Calculated properties

* CaOCl, neutral Cl monovacancy in a sheet, supercell of 24 atoms: HSE06 hybrid DFT (remark: doubtful) ionisation energy 7.7 eV